Relaxed structures from a DFT study of a Ga vacancy near the interface of pseudomorphic Al0.5Ga0.5N on GaN(0001)

They can include metastable forms and reference structures, such as a clean host or a free molecule. Learned potentials proposed many of the starting structures, and made any amorphous part.

A periodic cell (Al40Ga119N160, charge -1), relaxed in r2SCAN:
319
Lattice="12.7344 0 0 0 11.0283 0 0 0 25.6158" pbc="T T T"
N 3.154 1.865 0.688
N 6.337 1.859 0.726
N 9.513 1.853 0.681
N 12.706 1.867 0.74
N 1.561 4.612 0.696
N 4.739 4.612 0.735
N 7.92 4.613 0.681
N 11.119 4.608 0.744
N 3.149 7.371 0.745
N 6.334 7.371 0.684
N 9.516 7.372 0.727
N 12.711 7.366 0.697
N 1.566 10.134 0.724
N 4.744 10.13 0.684
N 7.927 10.13 0.731
N 11.109 10.126 0.679
Ga 11.103 0.937 1.341
Ga 9.503 3.69 1.344
Ga 12.703 9.213 1.341
Ga 1.574 0.947 1.367
Ga 4.736 0.942 1.362
Ga 7.924 0.943 1.365
Ga 3.142 3.695 1.393
Ga 6.332 3.698 1.374
Ga 12.724 3.706 1.399
Ga 1.56 6.434 1.388
Ga 4.75 6.45 1.371
Ga 7.914 6.446 1.354
Ga 11.112 6.457 1.35
Ga 3.16 9.219 1.365
Ga 6.325 9.206 1.357
Ga 9.521 9.213 1.357
N 1.554 0.95 3.299
N 7.909 0.946 3.314
N 11.085 0.943 3.291
N 4.732 0.954 3.301
N 3.129 3.707 3.335
N 6.313 3.699 3.309
N 9.485 3.697 3.292
N 4.735 6.46 3.303
N 7.903 6.453 3.307
N 11.088 6.466 3.293
N 3.146 9.235 3.31
N 6.318 9.217 3.309
N 9.503 9.216 3.306
N 12.691 9.228 3.287
N 12.71 3.715 3.361
N 1.55 6.438 3.356
Ga 12.693 1.845 3.921
Ga 9.498 1.865 3.941
Ga 11.074 4.625 3.91
Ga 3.16 7.392 3.928
Ga 9.491 7.376 3.937
Ga 12.677 7.391 3.913
Ga 7.907 10.137 3.945
Ga 11.095 10.136 3.933
Ga 1.551 10.152 3.95
Ga 3.143 1.881 4.029
Ga 6.308 1.873 3.963
Ga 4.715 4.616 4.03
Ga 7.886 4.613 3.963
Ga 6.31 7.377 3.963
Ga 4.735 10.162 3.965
Ga 1.595 4.597 4.112
N 3.119 1.787 5.897
N 12.657 1.825 5.868
N 6.309 1.878 5.923
N 9.486 1.865 5.899
N 7.88 4.614 5.917
N 10.99 4.638 5.852
N 4.772 4.687 5.899
N 3.159 7.432 5.874
N 6.32 7.411 5.915
N 9.477 7.382 5.892
N 12.611 7.447 5.853
N 1.52 10.132 5.904
N 11.066 10.143 5.887
N 4.752 10.16 5.921
N 7.912 10.15 5.902
N 1.377 4.72 6.085
Ga 12.535 3.658 6.405
Ga 1.512 6.62 6.406
Ga 11.07 0.937 6.516
Ga 1.579 0.983 6.515
Ga 4.67 1.013 6.544
Ga 7.885 0.958 6.531
Ga 6.218 3.73 6.544
Ga 9.444 3.701 6.523
Ga 4.716 6.425 6.519
Ga 7.884 6.452 6.52
Ga 11.073 6.463 6.494
Ga 6.319 9.232 6.532
Ga 9.488 9.215 6.521
Ga 3.149 9.262 6.513
Ga 12.663 9.254 6.517
Ga 1.533 4.63 8.132
N 12.608 3.657 8.38
N 1.552 6.548 8.379
N 7.899 0.949 8.503
N 11.088 0.928 8.479
N 1.557 0.96 8.503
N 4.679 1.02 8.54
N 6.231 3.716 8.544
N 9.475 3.695 8.488
N 4.729 6.451 8.508
N 7.912 6.453 8.491
N 11.101 6.452 8.459
N 3.156 9.238 8.485
N 6.322 9.232 8.501
N 9.509 9.206 8.488
N 12.693 9.223 8.482
Ga 6.308 1.875 9.143
Ga 9.508 1.856 9.107
Ga 12.69 1.855 9.071
Ga 7.885 4.614 9.116
Ga 11.098 4.61 9.069
Ga 3.149 7.387 9.072
Ga 6.328 7.382 9.112
Ga 9.513 7.362 9.102
Ga 12.703 7.367 9.066
Ga 1.559 10.135 9.101
Ga 7.923 10.133 9.119
Ga 11.106 10.123 9.11
Ga 4.734 10.169 9.117
Ga 3.076 1.886 9.255
Ga 4.679 4.673 9.261
N 2.73 3.942 9.416
N 1.916 4.408 10.829
N 0.026 1.789 11.043
N 11.219 4.572 11.035
N 0.054 7.297 11.031
N 3.235 7.345 11.048
N 6.389 1.827 11.113
N 9.577 1.828 11.071
N 8.018 4.589 11.081
N 6.402 7.348 11.08
N 9.58 7.335 11.07
N 1.603 10.081 11.073
N 4.801 10.085 11.083
N 7.977 10.101 11.086
N 11.165 10.085 11.072
N 3.233 1.755 11.189
N 4.875 4.594 11.197
Ga 0.111 3.63 11.551
Ga 1.681 6.363 11.565
Ga 1.606 0.875 11.728
Ga 7.988 0.91 11.708
Ga 11.162 0.898 11.698
Ga 6.455 3.661 11.744
Ga 9.611 3.663 11.695
Ga 4.822 6.442 11.733
Ga 7.989 6.423 11.712
Ga 11.183 6.409 11.669
Ga 0.025 9.147 11.69
Ga 3.202 9.176 11.694
Ga 6.391 9.176 11.715
Ga 9.57 9.175 11.697
Ga 4.828 0.865 11.756
Ga 3.348 3.581 11.816
N 0.112 3.685 13.551
N 1.604 6.356 13.582
N 11.207 6.431 13.627
N 1.648 0.909 13.678
N 4.787 0.872 13.721
N 8.026 0.922 13.666
N 11.146 0.886 13.671
N 3.212 3.627 13.741
N 9.571 3.645 13.669
N 6.454 3.673 13.697
N 4.843 6.445 13.683
N 7.961 6.401 13.686
N 12.732 9.141 13.663
N 3.239 9.186 13.656
N 6.366 9.157 13.69
N 9.61 9.192 13.655
Ga 0.034 1.835 14.246
Al 1.639 4.57 14.245
Ga 11.207 4.575 14.224
Al 0.043 7.315 14.212
Al 11.175 10.089 14.248
Al 3.218 1.798 14.285
Ga 6.408 1.817 14.297
Al 9.587 1.824 14.256
Ga 4.836 4.588 14.297
Al 8.012 4.583 14.27
Ga 3.204 7.326 14.253
Al 6.405 7.343 14.273
Ga 9.589 7.336 14.263
Ga 1.614 10.08 14.274
Al 4.804 10.08 14.276
Ga 7.99 10.095 14.276
N 1.582 4.563 16.14
N 0.001 7.312 16.12
N 11.136 10.077 16.147
N 3.173 1.799 16.174
N 9.543 1.808 16.153
N 0.052 1.853 16.212
N 4.835 4.603 16.25
N 7.961 4.566 16.165
N 11.211 4.596 16.197
N 6.362 7.322 16.167
N 3.227 7.352 16.219
N 9.611 7.357 16.225
N 1.639 10.11 16.232
N 4.762 10.069 16.17
N 8.013 10.115 16.236
N 6.422 1.842 16.252
Al 1.611 0.908 16.794
Ga 4.791 0.897 16.813
Al 7.99 0.911 16.803
Ga 11.16 0.904 16.793
Al 0.03 3.669 16.792
Ga 3.199 3.659 16.801
Al 6.402 3.668 16.807
Ga 9.579 3.662 16.795
Ga 1.604 6.413 16.798
Al 4.8 6.428 16.799
Ga 7.981 6.419 16.806
Al 11.178 6.42 16.776
Ga 0.012 9.163 16.791
Al 3.203 9.175 16.798
Ga 6.383 9.174 16.811
Al 9.58 9.181 16.793
N 1.633 0.932 18.688
N 8.009 0.934 18.695
N 0.048 3.691 18.685
N 6.417 3.692 18.698
N 11.193 6.445 18.675
N 4.819 6.452 18.692
N 3.227 9.202 18.692
N 9.599 9.204 18.687
N 4.753 0.894 18.769
N 11.124 0.895 18.754
N 3.161 3.654 18.759
N 9.537 3.654 18.756
N 1.569 6.408 18.756
N 7.941 6.411 18.764
N 6.346 9.168 18.767
N 12.711 9.161 18.753
Ga 0.017 1.839 19.335
Al 3.185 1.831 19.333
Ga 6.386 1.838 19.338
Al 9.56 1.833 19.333
Al 1.597 4.588 19.334
Ga 4.793 4.597 19.335
Al 7.969 4.589 19.334
Ga 11.164 4.597 19.334
Al 0.004 7.342 19.332
Al 6.372 7.346 19.336
Ga 3.198 7.351 19.339
Ga 9.574 7.351 19.332
Ga 1.605 10.107 19.334
Al 4.778 10.101 19.337
Ga 7.979 10.109 19.337
Al 11.149 10.102 19.33
N 3.143 1.821 21.222
N 9.515 1.821 21.223
N 1.553 4.577 21.223
N 7.923 4.576 21.224
N 6.328 7.333 21.225
N 12.696 7.332 21.222
N 4.735 10.09 21.226
N 11.106 10.092 21.221
N 0.029 1.861 21.293
N 6.396 1.859 21.295
N 4.803 4.617 21.293
N 11.173 4.618 21.293
N 3.21 7.372 21.295
N 9.583 7.372 21.292
N 1.619 10.13 21.293
N 7.989 10.13 21.294
Al 1.591 0.927 21.872
Ga 4.76 0.918 21.871
Al 7.96 0.926 21.869
Ga 11.131 0.918 21.871
Al 0.002 3.684 21.874
Ga 3.17 3.675 21.872
Al 6.367 3.683 21.87
Ga 9.54 3.675 21.872
Ga 1.579 6.43 21.875
Al 4.774 6.439 21.875
Ga 7.947 6.431 21.869
Al 11.145 6.439 21.876
Al 3.183 9.195 21.873
Ga 6.354 9.188 21.871
Al 9.552 9.197 21.869
Ga 12.721 9.186 21.871
N 4.722 0.912 23.823
N 11.094 0.912 23.825
N 1.611 0.954 23.762
N 7.978 0.95 23.758
N 0.022 3.709 23.764
N 3.13 3.669 23.824
N 6.384 3.709 23.759
N 9.501 3.668 23.826
N 1.541 6.422 23.828
N 7.906 6.425 23.821
N 4.792 6.465 23.766
N 11.164 6.463 23.768
N 3.204 9.219 23.763
N 6.316 9.182 23.823
N 9.57 9.222 23.759
N 12.684 9.178 23.825
Al 9.527 1.847 24.406
Al 3.163 1.853 24.415
Ga 6.353 1.854 24.402
Ga 12.724 1.857 24.41
Al 1.572 4.605 24.42
Ga 4.759 4.608 24.41
Al 7.934 4.606 24.407
Ga 11.134 4.605 24.411
Ga 3.168 7.365 24.414
Al 6.344 7.363 24.41
Ga 9.536 7.366 24.399
Al 12.718 7.359 24.417
Ga 1.582 10.126 24.399
Al 4.754 10.121 24.41
Ga 7.945 10.124 24.401
Al 11.121 10.119 24.404

A periodic cell (Al40Ga119N160, charge -1), relaxed in r2SCAN:
319
Lattice="12.7344 0 0 0 11.0283 0 0 0 25.6158" pbc="T T T"
N -0.001 1.838 0.718
N 3.182 1.837 0.674
N 6.371 1.837 0.717
N 9.549 1.836 0.68
N 1.59 4.594 0.674
N 4.777 4.596 0.72
N 7.958 4.594 0.678
N 11.143 4.596 0.725
N 3.185 7.355 0.721
N 6.366 7.35 0.679
N 9.553 7.351 0.729
N 12.732 7.35 0.68
N 1.593 10.108 0.723
N 4.773 10.106 0.677
N 7.96 10.108 0.727
N 11.141 10.106 0.681
Ga 1.596 0.923 1.349
Ga 4.771 0.916 1.337
Ga 11.138 0.915 1.343
Ga 3.177 3.673 1.342
Ga 9.545 3.672 1.344
Ga 1.588 6.428 1.342
Ga 7.952 6.428 1.346
Ga 6.359 9.186 1.345
Ga 12.731 9.185 1.345
Ga 7.963 0.922 1.355
Ga 0.007 3.677 1.352
Ga 6.371 3.677 1.351
Ga 4.779 6.435 1.354
Ga 11.15 6.434 1.358
Ga 3.189 9.194 1.357
Ga 9.556 9.191 1.356
N 1.585 0.92 3.289
N 4.78 0.918 3.281
N 7.962 0.916 3.304
N 11.138 0.914 3.298
N -0.001 3.671 3.293
N 3.18 3.673 3.291
N 6.37 3.67 3.291
N 9.548 3.673 3.298
N 1.595 6.433 3.289
N 4.773 6.436 3.295
N 7.955 6.428 3.301
N 11.147 6.431 3.309
N -0.001 9.187 3.3
N 3.185 9.196 3.307
N 6.364 9.187 3.299
N 9.552 9.186 3.307
Ga 0.001 1.838 3.936
Ga 6.363 1.838 3.936
Ga 9.551 1.836 3.942
Ga 7.951 4.589 3.945
Ga 11.148 4.587 3.942
Ga 0.011 7.346 3.948
Ga 6.36 7.347 3.949
Ga 9.55 7.345 3.94
Ga 3.184 7.351 3.94
Ga 1.592 10.118 3.943
Ga 4.776 10.119 3.947
Ga 7.956 10.106 3.938
Ga 11.145 10.106 3.942
Ga 3.184 1.843 3.956
Ga 1.602 4.587 3.966
Ga 4.766 4.586 3.96
N 3.183 1.665 5.826
N 1.429 4.681 5.846
N 4.933 4.678 5.837
N 6.377 1.832 5.892
N 9.55 1.833 5.897
N 12.723 1.833 5.893
N 7.973 4.589 5.898
N 11.122 4.588 5.897
N 9.551 7.348 5.897
N 3.186 7.362 5.895
N 6.38 7.368 5.901
N 12.731 7.362 5.901
N 1.579 10.101 5.897
N 4.79 10.104 5.899
N 7.965 10.11 5.895
N 11.136 10.108 5.897
Ga 1.6 0.945 6.53
Ga 4.768 0.943 6.529
Ga 7.956 0.918 6.531
Ga 11.142 0.918 6.531
Ga 0.015 3.667 6.54
Ga 6.345 3.665 6.538
Ga 9.549 3.665 6.537
Ga 1.611 6.421 6.54
Ga 4.765 6.417 6.534
Ga 7.954 6.425 6.528
Ga 11.149 6.426 6.527
Ga 3.186 9.2 6.525
Ga 6.372 9.193 6.534
Ga 9.549 9.186 6.53
Ga 12.731 9.195 6.535
N 1.584 0.918 8.49
N 4.779 0.919 8.487
N 7.958 0.92 8.492
N 11.139 0.92 8.49
N 6.373 3.675 8.495
N 9.548 3.675 8.493
N 12.722 3.676 8.496
N 1.588 6.447 8.493
N 4.778 6.446 8.492
N 7.959 6.433 8.487
N 11.14 6.433 8.489
N 3.182 9.195 8.489
N 6.37 9.194 8.492
N 9.549 9.19 8.491
N 12.729 9.194 8.491
N 3.179 3.69 8.67
Ga 0.001 1.841 9.121
Ga 6.359 1.841 9.121
Ga 9.55 1.839 9.12
Ga 3.182 1.862 9.083
Ga 1.601 4.595 9.096
Ga 4.76 4.593 9.095
Ga 7.955 4.595 9.118
Ga 11.14 4.594 9.121
Ga 0.001 7.355 9.117
Ga 3.183 7.353 9.119
Ga 6.366 7.354 9.116
Ga 9.548 7.35 9.118
Ga 1.591 10.115 9.117
Ga 4.774 10.117 9.114
Ga 7.957 10.111 9.122
Ga 11.142 10.113 9.119
N 3.184 1.826 11.082
N 6.365 1.838 11.085
N 9.551 1.841 11.08
N 12.728 1.839 11.086
N 1.573 4.61 11.091
N 4.788 4.607 11.094
N 7.963 4.599 11.079
N 11.134 4.596 11.085
N 3.18 7.355 11.085
N 6.372 7.359 11.078
N 9.547 7.353 11.082
N 12.73 7.359 11.078
N 1.586 10.108 11.082
N 4.778 10.11 11.076
N 7.957 10.111 11.084
N 11.141 10.114 11.079
Ga 1.594 0.922 11.701
Ga 4.769 0.92 11.712
Ga 7.957 0.923 11.706
Ga 11.139 0.921 11.716
Ga 3.179 3.68 11.672
Ga 6.367 3.681 11.705
Ga 9.546 3.678 11.716
Ga 12.732 3.682 11.705
Ga 1.586 6.436 11.715
Ga 4.777 6.437 11.704
Ga 7.955 6.434 11.714
Ga 11.142 6.436 11.704
Ga 3.183 9.194 11.702
Ga 6.364 9.192 11.714
Ga 9.55 9.193 11.705
Ga 12.73 9.192 11.714
N 1.619 0.939 13.663
N 4.745 0.902 13.687
N 7.99 0.939 13.663
N 11.108 0.902 13.687
N 0.026 3.695 13.665
N 3.15 3.661 13.671
N 6.4 3.695 13.665
N 9.518 3.66 13.688
N 1.558 6.422 13.689
N 7.927 6.417 13.686
N 4.806 6.457 13.665
N 11.172 6.454 13.663
N 3.214 9.213 13.661
N 6.335 9.175 13.686
N 9.581 9.21 13.663
N 12.7 9.175 13.686
Ga -0.001 1.841 14.273
Al 3.182 1.845 14.252
Ga 6.366 1.841 14.273
Al 9.549 1.84 14.263
Al 1.594 4.596 14.252
Ga 4.771 4.596 14.263
Al 7.957 4.597 14.263
Ga 11.142 4.598 14.275
Al -0.001 7.355 14.263
Ga 3.183 7.357 14.273
Al 6.366 7.355 14.262
Ga 9.55 7.354 14.274
Ga 1.591 10.113 14.273
Al 4.774 10.112 14.261
Ga 7.959 10.112 14.274
Al 11.141 10.111 14.263
N 3.149 1.821 16.155
N 9.517 1.821 16.161
N 0.028 1.857 16.236
N 6.396 1.857 16.236
N 1.558 4.578 16.155
N 4.804 4.614 16.231
N 7.925 4.578 16.161
N 11.17 4.615 16.237
N 6.334 7.335 16.161
N 12.699 7.335 16.161
N 3.212 7.372 16.236
N 9.579 7.371 16.236
N 1.62 10.128 16.235
N 4.741 10.091 16.16
N 7.988 10.128 16.236
N 11.108 10.092 16.161
Al 1.596 0.924 16.794
Ga 4.765 0.917 16.798
Al 7.962 0.923 16.798
Ga 11.134 0.916 16.802
Al 0.004 3.681 16.794
Ga 3.175 3.674 16.796
Al 6.369 3.681 16.795
Ga 9.542 3.674 16.802
Ga 1.583 6.429 16.798
Al 4.778 6.436 16.794
Ga 7.95 6.431 16.802
Al 11.145 6.438 16.798
Al 3.187 9.194 16.797
Ga 6.358 9.188 16.802
Al 9.554 9.194 16.798
Ga 12.726 9.188 16.802
N 1.626 0.941 18.69
N 7.993 0.94 18.692
N 0.034 3.698 18.69
N 6.401 3.698 18.691
N 4.81 6.455 18.69
N 11.176 6.455 18.693
N 3.218 9.212 18.692
N 9.585 9.212 18.693
N 4.742 0.902 18.76
N 11.109 0.901 18.763
N 3.15 3.659 18.759
N 9.518 3.658 18.763
N 1.558 6.416 18.76
N 7.926 6.416 18.763
N 6.334 9.173 18.762
N 12.701 9.173 18.762
Ga 0.007 1.844 19.33
Al 3.178 1.837 19.328
Ga 6.373 1.844 19.33
Al 9.545 1.836 19.331
Al 1.587 4.594 19.329
Ga 4.782 4.601 19.329
Al 7.953 4.594 19.33
Ga 11.149 4.601 19.331
Ga 3.19 7.357 19.33
Al 6.362 7.351 19.33
Ga 9.557 7.358 19.333
Al 12.729 7.351 19.33
Ga 1.598 10.115 19.331
Al 4.77 10.108 19.33
Ga 7.966 10.114 19.332
Al 11.137 10.107 19.331
N 3.147 1.818 21.22
N 9.514 1.818 21.222
N 1.555 4.575 21.22
N 7.923 4.575 21.222
N 6.331 7.332 21.222
N 12.698 7.332 21.222
N 4.739 10.089 21.221
N 11.106 10.088 21.223
N 0.03 1.857 21.291
N 6.398 1.857 21.291
N 4.806 4.614 21.29
N 11.173 4.614 21.292
N 3.214 7.371 21.291
N 9.582 7.371 21.293
N 1.622 10.128 21.291
N 7.99 10.127 21.293
Al 1.596 0.922 21.863
Ga 4.765 0.914 21.862
Al 7.963 0.922 21.864
Ga 11.133 0.914 21.864
Al 0.004 3.679 21.863
Ga 3.174 3.672 21.861
Al 6.371 3.679 21.863
Ga 9.541 3.671 21.864
Ga 1.582 6.428 21.863
Al 4.779 6.436 21.864
Ga 7.949 6.428 21.865
Al 11.146 6.436 21.866
Al 3.187 9.193 21.863
Ga 6.357 9.185 21.864
Al 9.555 9.193 21.867
Ga 12.725 9.185 21.864
N 1.627 0.939 23.755
N 4.74 0.899 23.817
N 7.996 0.939 23.756
N 11.107 0.898 23.819
N 0.035 3.697 23.755
N 3.148 3.656 23.816
N 6.403 3.697 23.755
N 9.516 3.656 23.82
N 1.557 6.414 23.819
N 7.925 6.413 23.821
N 4.811 6.455 23.756
N 11.178 6.454 23.758
N 3.219 9.211 23.755
N 6.333 9.17 23.82
N 9.586 9.21 23.759
N 12.699 9.17 23.82
Ga 0.004 1.841 24.39
Al 3.18 1.837 24.398
Ga 6.373 1.841 24.39
Al 9.547 1.836 24.401
Al 1.589 4.593 24.398
Ga 4.78 4.598 24.391
Al 7.956 4.593 24.401
Ga 11.147 4.598 24.394
Ga 3.188 7.356 24.392
Al 6.364 7.35 24.401
Ga 9.556 7.354 24.396
Al 12.731 7.35 24.401
Ga 1.597 10.112 24.392
Al 4.772 10.107 24.399
Ga 7.963 10.112 24.395
Al 11.139 10.107 24.402

A periodic cell (Al40Ga119N160, charge +1), relaxed in r2SCAN:
319
Lattice="12.7344 0 0 0 11.0283 0 0 0 25.6158" pbc="T T T"
N 0.004 1.831 0.738
N 3.181 1.827 0.691
N 6.365 1.831 0.738
N 9.548 1.829 0.687
N 1.598 4.578 0.698
N 4.768 4.58 0.744
N 7.953 4.584 0.69
N 11.147 4.586 0.735
N 0.001 7.337 0.688
N 3.185 7.339 0.735
N 6.361 7.337 0.688
N 9.552 7.343 0.732
N 1.593 10.1 0.733
N 4.773 10.098 0.687
N 7.959 10.102 0.731
N 11.141 10.1 0.686
Ga 1.599 0.911 1.347
Ga 4.767 0.905 1.334
Ga 7.963 0.914 1.349
Ga 11.137 0.908 1.337
Ga 9.545 3.666 1.34
Ga 1.588 6.413 1.35
Ga 7.953 6.42 1.34
Ga 3.188 9.178 1.345
Ga 6.362 9.174 1.334
Ga 9.555 9.184 1.347
Ga 12.728 9.174 1.335
Ga 0.01 3.673 1.362
Ga 3.178 3.652 1.366
Ga 6.367 3.673 1.362
Ga 4.778 6.42 1.362
Ga 11.148 6.426 1.352
N 1.594 0.9 3.316
N 4.771 0.898 3.308
N 7.957 0.913 3.309
N 11.143 0.911 3.301
N 0.012 3.671 3.318
N 6.358 3.67 3.318
N 9.548 3.668 3.301
N 1.595 6.406 3.31
N 4.771 6.409 3.318
N 7.956 6.422 3.302
N 11.144 6.424 3.309
N 3.185 9.174 3.301
N 6.367 9.174 3.296
N 9.552 9.183 3.305
N 12.729 9.173 3.296
N 3.182 3.624 3.352
Ga 0 1.834 3.925
Ga 6.364 1.834 3.926
Ga 9.551 1.832 3.931
Ga 7.955 4.586 3.935
Ga 11.145 4.585 3.931
Ga 0.004 7.335 3.935
Ga 3.182 7.334 3.929
Ga 6.363 7.335 3.935
Ga 9.549 7.343 3.928
Ga 1.588 10.081 3.92
Ga 4.777 10.082 3.924
Ga 7.957 10.1 3.923
Ga 11.143 10.101 3.927
Ga 3.184 1.792 3.969
Ga 1.613 4.57 3.997
Ga 4.753 4.57 3.993
N 0.05 1.833 5.89
N 6.313 1.832 5.891
N 9.55 1.833 5.894
N 1.544 4.634 5.921
N 4.822 4.635 5.92
N 7.96 4.587 5.897
N 11.139 4.587 5.895
N 3.182 7.358 5.892
N 6.369 7.367 5.895
N 9.549 7.352 5.891
N 12.732 7.365 5.895
N 1.595 10.103 5.881
N 4.769 10.104 5.883
N 7.958 10.115 5.885
N 11.141 10.115 5.887
Ga 1.704 0.939 6.434
Ga 4.659 0.94 6.433
Ga 7.938 0.92 6.51
Ga 11.162 0.92 6.511
Ga 0.018 3.677 6.507
Ga 6.346 3.677 6.507
Ga 9.55 3.674 6.511
Ga 1.598 6.435 6.508
Ga 4.767 6.435 6.508
Ga 7.954 6.432 6.511
Ga 11.145 6.431 6.51
Ga 3.182 9.183 6.505
Ga 6.37 9.202 6.508
Ga 9.549 9.193 6.512
Ga 12.73 9.201 6.508
N 3.184 3.629 7.021
N 3.183 3.807 8.218
N 1.603 0.945 8.428
N 4.761 0.946 8.425
N 7.952 0.931 8.473
N 11.147 0.931 8.471
N 6.372 3.68 8.48
N 9.55 3.679 8.475
N 12.726 3.68 8.48
N 7.956 6.442 8.477
N 11.142 6.441 8.479
N 1.59 6.472 8.48
N 4.774 6.472 8.483
N 3.182 9.206 8.473
N 6.371 9.213 8.47
N 9.549 9.201 8.476
N 12.728 9.212 8.47
Ga 6.367 1.843 9.101
Ga 9.55 1.844 9.105
Ga 12.729 1.843 9.101
Ga 7.981 4.608 9.11
Ga 11.118 4.607 9.113
Ga 1.442 4.705 9.138
Ga 4.922 4.704 9.141
Ga 3.181 7.379 9.124
Ga 6.388 7.388 9.11
Ga 9.548 7.364 9.11
Ga 12.713 7.387 9.11
Ga 1.581 10.107 9.094
Ga 4.783 10.108 9.091
Ga 7.964 10.124 9.111
Ga 11.135 10.125 9.109
Ga 3.183 1.66 9.166
N 1.599 4.606 11.044
N 4.765 4.604 11.05
N 4.775 10.13 11.049
N -0.001 1.844 11.059
N 6.359 1.844 11.059
N 9.551 1.848 11.061
N 3.184 1.861 11.054
N 7.958 4.606 11.064
N 11.14 4.603 11.069
N 0.001 7.365 11.063
N 3.179 7.368 11.075
N 6.367 7.366 11.063
N 9.547 7.359 11.069
N 1.589 10.127 11.054
N 7.955 10.118 11.068
N 11.143 10.12 11.062
Ga 1.574 0.926 11.713
Ga 4.789 0.924 11.724
Ga 7.962 0.927 11.7
Ga 11.135 0.925 11.711
Ga 3.18 3.694 11.714
Ga 6.377 3.678 11.704
Ga 9.547 3.682 11.715
Ga 12.725 3.678 11.704
Ga 7.958 6.443 11.715
Ga 11.14 6.445 11.704
Ga 1.588 6.458 11.72
Ga 4.775 6.46 11.709
Ga 3.183 9.212 11.7
Ga 6.365 9.203 11.712
Ga 9.55 9.199 11.703
Ga 12.729 9.203 11.712
N 1.625 0.947 13.65
N 7.988 0.946 13.649
N 0.034 3.702 13.646
N 6.394 3.702 13.646
N 4.806 6.457 13.649
N 3.214 9.218 13.647
N 4.741 0.91 13.673
N 11.112 0.909 13.673
N 3.151 3.666 13.662
N 9.518 3.665 13.675
N 1.56 6.42 13.672
N 7.926 6.423 13.675
N 11.173 6.459 13.652
N 6.332 9.181 13.672
N 9.581 9.216 13.652
N 12.705 9.181 13.673
Al 3.182 1.846 14.267
Ga 6.37 1.846 14.28
Al 9.55 1.845 14.264
Ga 12.732 1.846 14.28
Al 1.589 4.603 14.266
Ga 4.777 4.604 14.28
Al 7.959 4.603 14.264
Ga 11.142 4.604 14.277
Ga 3.184 7.362 14.277
Al 6.368 7.361 14.264
Ga 9.551 7.361 14.278
Al 12.731 7.36 14.264
Ga 1.592 10.116 14.28
Al 4.774 10.115 14.266
Ga 7.96 10.117 14.276
Al 11.141 10.116 14.263
N 3.149 1.825 16.154
N 9.517 1.822 16.155
N 0.029 1.86 16.23
N 6.395 1.859 16.23
N 1.559 4.579 16.154
N 4.803 4.616 16.229
N 7.924 4.579 16.154
N 11.172 4.615 16.229
N 6.332 7.337 16.154
N 12.701 7.337 16.155
N 3.212 7.374 16.229
N 9.579 7.373 16.231
N 1.621 10.132 16.231
N 4.741 10.095 16.155
N 7.987 10.13 16.23
N 11.109 10.094 16.155
Al 1.595 0.926 16.805
Ga 4.766 0.918 16.81
Al 7.963 0.925 16.803
Ga 11.133 0.917 16.809
Al 0.003 3.682 16.804
Ga 3.174 3.676 16.812
Al 6.371 3.683 16.804
Ga 9.541 3.674 16.808
Ga 1.582 6.433 16.809
Al 4.779 6.44 16.803
Ga 7.949 6.432 16.808
Al 11.146 6.439 16.803
Al 3.187 9.197 16.804
Ga 6.358 9.189 16.809
Al 9.554 9.196 16.802
Ga 12.725 9.189 16.809
N 1.626 0.94 18.694
N 7.992 0.94 18.694
N 0.034 3.697 18.694
N 6.4 3.697 18.694
N 4.809 6.453 18.693
N 11.177 6.454 18.693
N 3.217 9.211 18.694
N 9.585 9.211 18.693
N 4.742 0.901 18.764
N 11.11 0.901 18.764
N 3.151 3.658 18.764
N 9.518 3.658 18.763
N 1.559 6.414 18.763
N 7.926 6.415 18.763
N 6.334 9.172 18.764
N 12.702 9.172 18.764
Ga 0.007 1.843 19.34
Al 3.178 1.835 19.34
Ga 6.374 1.843 19.34
Al 9.545 1.835 19.338
Al 1.586 4.592 19.339
Ga 4.782 4.6 19.341
Al 7.953 4.592 19.338
Ga 11.149 4.6 19.34
Al 6.361 7.349 19.338
Al 12.729 7.349 19.338
Ga 3.19 7.356 19.341
Ga 9.557 7.357 19.339
Ga 1.599 10.114 19.34
Al 4.77 10.106 19.339
Ga 7.966 10.114 19.339
Al 11.137 10.106 19.338
N 3.147 1.814 21.23
N 9.514 1.815 21.229
N 1.556 4.571 21.229
N 7.922 4.571 21.229
N 6.33 7.328 21.229
N 12.699 7.328 21.229
N 4.739 10.085 21.229
N 11.107 10.086 21.229
N 0.031 1.853 21.299
N 6.397 1.853 21.299
N 4.806 4.609 21.299
N 11.174 4.609 21.299
N 3.214 7.366 21.299
N 9.581 7.367 21.298
N 1.622 10.124 21.299
N 7.989 10.124 21.299
Al 1.596 0.918 21.872
Ga 4.766 0.91 21.871
Al 7.962 0.918 21.871
Ga 11.133 0.911 21.87
Al 0.004 3.675 21.873
Ga 3.174 3.667 21.872
Al 6.37 3.676 21.873
Ga 9.541 3.668 21.871
Ga 1.582 6.423 21.872
Al 4.779 6.431 21.873
Ga 7.949 6.424 21.87
Al 11.146 6.432 21.871
Al 3.187 9.188 21.872
Ga 6.357 9.181 21.87
Al 9.555 9.189 21.87
Ga 12.725 9.181 21.87
N 1.627 0.933 23.767
N 4.74 0.893 23.831
N 7.993 0.934 23.766
N 11.109 0.894 23.829
N 3.149 3.648 23.83
N 0.037 3.691 23.769
N 6.4 3.691 23.769
N 9.516 3.651 23.83
N 1.558 6.403 23.831
N 4.81 6.444 23.768
N 7.924 6.406 23.829
N 11.178 6.447 23.766
N 3.219 9.203 23.767
N 6.332 9.162 23.829
N 9.586 9.205 23.765
N 12.7 9.162 23.829
Ga 0.005 1.835 24.398
Al 3.18 1.83 24.404
Ga 6.371 1.836 24.397
Al 9.547 1.83 24.403
Al 1.591 4.584 24.41
Ga 4.776 4.589 24.403
Al 7.954 4.586 24.405
Ga 11.148 4.591 24.397
Ga 3.188 7.345 24.397
Al 6.362 7.341 24.404
Ga 9.555 7.348 24.394
Al 12.732 7.341 24.404
Ga 1.596 10.105 24.393
Al 4.772 10.1 24.402
Ga 7.963 10.105 24.393
Al 11.139 10.101 24.401
